At the DFT (r2SCAN) level, the (0001) surface of NaHf4P5 (R-3m) (another cut) shows a surface energy of 0.94 J/m2.
At the DFT (r2SCAN) level, a zinc-blende BeS(110) slab (#216) shows a surface energy of 0.71 J/m2.
According to DFT-PBE, the (111) surface of Ba2Ir (Fm-3m) has a surface energy of 0.34 J/m2.
According to DFT (r2SCAN), an Al3CoO6(010) slab (#7) (spin polarisation off) has a surface energy of 2.24 J/m2.
According to DFT (r2SCAN), a PaPO(001) slab (#129) has a surface energy of 0.76 J/m2.
According to DFT (r2SCAN), the (11-21) surface of Pt5Ga (P63/mcm) has a surface energy of 1.58 J/m2.
At the DFT (r2SCAN) level, a half-Heusler BiNiMg(110) slab (spin polarisation off) shows a surface energy of 0.93 J/m2.
At the DFT (r2SCAN) level, a chalcopyrite-type NaPN2(110) slab shows a surface energy of 1.55 J/m2.
According to DFT (r2SCAN), a PtMgAs(111) slab (#216) has a surface energy of 0.86 J/m2.
According to DFT-PBE, the (10-12) surface of BaAu2 (P6/mmm) has a surface energy of 0.54 J/m2.
At the DFT (r2SCAN) level, a Hf2CS2(0001) slab (#166) shows a surface energy of 0.05 J/m2.
According to DFT (r2SCAN), an Au2CaSi2(103) slab (#139) has a surface energy of 0.81 J/m2.
At the DFT (r2SCAN) level, a PaNdN2Se(101) slab (#10) shows a surface energy of 0.88 J/m2.
According to r2SCAN+rVV10, an Ir3ThSi2(10-11) slab (#191) has a surface energy of 2.09 J/m2.
At the DFT-PBE level, a Th2S3(110) slab (#62) shows a surface energy of 0.65 J/m2.
According to DFT (r2SCAN), the (10-10) surface of CaCu5-type SrCu5 (P6/mmm) has a surface energy of 1.07 J/m2.
According to DFT (r2SCAN), a CdRh2Ge(103) slab (#123) has a surface energy of 1.35 J/m2.
According to DFT (r2SCAN), a CoFePr2Si6(100) slab (#99) (spin polarisation off) has a surface energy of 1.36 J/m2.
At the DFT-PBE level, a BeIr(100) slab (#221) shows a surface energy of 2.50 J/m2.
At the DFT (r2SCAN) level, the (110) surface of LiAuSb (F-43m) shows a surface energy of 0.65 J/m2.
According to r2SCAN+rVV10, a Ra3SiO(100) slab (#62) has a surface energy of 0.52 J/m2.
At the DFT (r2SCAN) level, a W3Ti(001) slab (#71) shows a surface energy of 3.18 J/m2.
At the DFT-PBE level, a Pb2Rh(110) slab (#140) (differently terminated) shows a surface energy of 0.48 J/m2.
According to r2SCAN+rVV10, a PtSrBaK(0001) slab (#156) has a surface energy of 0.22 J/m2.